Calculated properties

| Crystal | Functional | Remark | Result |
|---|---|---|---|
| hafnium diffusion in bulk face-centered cubic rhodium | r2SCAN | this method missed its lab check | activation energy of diffusion, E_a, with any defect formation energy included 3.54 eV |
| Zn diffusion along the Σ17 (410)[001] symmetric tilt grain boundary in fcc Cu | RPBE | the same calculation in r2SCAN missed its lab check | [001] diffusion activation energy, migration plus any defect formation 0.60 eV; [1-40] diffusion activation energy, migration plus any defect formation 1.13 eV |